Simulation summary

1. hafnium zinc nitride Hf3ZnN (Cmcm, No. 63), (010) slab, terminated by Zn over 2 Hf: DFT (r2SCAN) electron work function 4.55 eV
2. WSeS (P-3m1, No. 164), Se-on-S antisite, Δμ at the growth limit of lowest defect ΔHf: r2SCAN+rVV10 with HSE06 band edges formation energy with the Fermi level at midgap -0.04 eV
3. dysprosium oxide Dy2O3 (Ia-3, No. 206), Li in an interstitial position: r2SCAN with HSE06 band edges (remark: further charges may be stable) no. of unpaired e⁻ (charge +1) 0.00, no. of unpaired e⁻ (charge 0) 1
4. sapphire (Al2O3), substitutional Ge impurity at the Al site adjacent to a substitutional Ge impurity at the Al site: hybrid DFT (HSE06) (remark: some electrons of Ge_Al–Ge_Al(-4) may be the host's own; shallow levels aren't counted) minimum stable defect charge q -4 e
5. barium zirconium oxide Ba2Zr7O16 (R-3, No. 148), O vacancy, Wyck. 18f, x/a = 0.01, y/b = 0.29, z/c = 0.14: hybrid DFT (HSE06) (remark: further charges may be stable) (2+/+) thermodynamic transition level above the valence band edge 3.78 eV, (2+/+) thermodynamic transition level below the conduction band edge 1.64 eV, (+/0) thermodynamic transition level above the valence band edge 3.99 eV, (+/0) thermodynamic transition level below the conduction band edge 1.44 eV
6. ScCuBaTe2Se (Cmcm, No. 63), substitutional F impurity at the Te site, Δμ at the growth limit of lowest defect ΔHf: r2SCAN+rVV10 with HSE06 band edges formation energy with the Fermi level at midgap 1.80 eV
7. Ti3Sn intermetallic (Cmcm, No. 63), neutral Ti vacancy, at (0.24, 0.93, 0.25), Wyckoff 8g, in the Ti-rich regime: DFT (r2SCAN) ΔEf without atomic relaxation 1.78 eV, ΔM_net 3.2 μ_B
8. CuHg2GaS4 (I-4), Si on Ga's site: r2SCAN with HSE06 band edges (+/0) thermodynamic transition level above the valence band edge 0.97 eV, (+/0) thermodynamic transition level below the conduction band edge 0.00 eV
9. strontium niobium oxide Sr7Nb6O21 (R-3, No. 148), (10-11) slab, terminated by O (out of SrO2) over O: DFT (r2SCAN) electron work function 3.25 eV
10. calcium fluoride CaF2 (Pnma, No. 62), F vacancy, Wyckoff position 4c at (0.48, 0.25, 0.84), growth conditions giving the defect its lowest formation energy: r2SCAN with HSE06 band edges formation energy with the Fermi level at midgap -1.68 eV
11. wolframite-type WMgO4 (P2/c, No. 13), substitutional Ce impurity at the Mg site, Δμ at the growth limit of lowest defect ΔHf: r2SCAN with HSE06 band edges (remark: further charges may be stable) formation energy with the Fermi level at midgap -0.43 eV
12. aluminum selenide Al2Se3 (Cc, No. 9), substitutional O impurity at the Se site, site 4a: 0.14 0.42 0.36: r2SCAN+rVV10 with HSE06 band edges (remark: further charges may be stable) (+/0) thermodynamic transition level above the valence band edge 0.12 eV, (+/0) thermodynamic transition level below the conduction band edge 2.85 eV, (0/2-) thermodynamic transition level above the valence band edge 2.92 eV, (0/2-) thermodynamic transition level below the conduction band edge 0.05 eV